| crystal | symmetry | method | result |
|---|---|---|---|
| W-Ru-Ag compound W<sub>2</sub>RuAg | Cmmm, #65 | SOGGA11 | volume per atom 15.6 Å3/atom |
| vanadium tantalum nitride VTa<sub>2</sub>N<sub>3</sub> | R32, #155 | HSE06 hybrid DFT | B<sub>0</sub> 369 GPa |